First-principles data

An O atom (bonded to 2 In and 1 Zn at 1.97 to 2.09 Å) in amorphous InGaZnO4 of low density (5.53 g/cm³) (defect-free, quenched sample 7) was studied in r2SCAN with semicore states (remark: such values missed their lab check; a learned potential made the glass), where its ¹⁷O C_Q equals 4.96 MHz.